DFT results

the dissociation of adsorbed CH2CCH(CH2)O into adsorbed CH2CH(O)CCH and H on Ir(100) was studied in optB88-vdW//rev-vdW-DF2 (remark: the same calculation in rev-vdW-DF2 missed its lab check), where its activation barrier from the adsorbed reactant equals 0.45 eV.

Within optB88-vdW//rev-vdW-DF2, the transfer of one hydrogen atom from CH3OH* to the surface, leaving CH2OH*, on Rh(211) initially covered with 1.7 Cp rings/nm² (1.78 nm² cell) (remark: the same calculation in rev-vdW-DF2 missed its lab check on clean surfaces' barriers; the search may have missed a lower arrangement of the layer) is found to have an activation barrier from the adsorbed reactant of 0.63 eV and a reverse activation barrier from the separately adsorbed products of 0.95 eV.